Calculated properties

With HSE, we obtain for a (110)-oriented surface of Ni1 Pd1 Sn1 Zr1 (F-43m, cubic) (6.8 Å thick film) a calculated VBM–CBM gap of 0.00 eV.
With r²SCAN, we obtain for the (010) surface of IrIn3 (Pnma) (4.2 Å film) a vacuum work function of 4.07 eV.
With PBEsol+DMFT, we obtain for Fe5 Sn1 (C2/m, monoclinic) a maximum dynamically screened moment of a d shell in the paramagnetic state of 2.134 μB and a largest equal-time local magnetic moment of any d shell of 2.503 μB.
Calculations on Y2Rh2In (C2/m) with r²SCAN+SOC yield a DOS near EF (about ±0.4 eV) of 0.606 states/eV per atom.
With r²SCAN, we obtain for Ca replacing Sc in Ge2 In1 O7 Sc1 (C2, monoclinic) (1 out of 4) a substitution energy of 4.02 eV.
With LDA, we obtain for Si substituting for P (site 4 of 8) in TlP5 (Pmc21) (1 in 20) (remark: doubtful) a total spin magnetic moment of the cell of 0.333 μB and a maximum local spin moment of 0.063 μB.
With r²SCAN+D3(BJ), we obtain for a (101)-oriented surface of In2 Sc1 Y2 (P4/mbm, tetragonal) (7.6 Å thick film) a surface energy per unit area of 1.45 J/m2.
With HISS, we obtain for Mg replacing Zn (next to 3 Pd) in Ba4 Cu1 Pd1 Zn2 (P-6m2, hexagonal) (1 out of 8) a DOS near EF (about ±0.4 eV) of 0.734 states/eV per atom.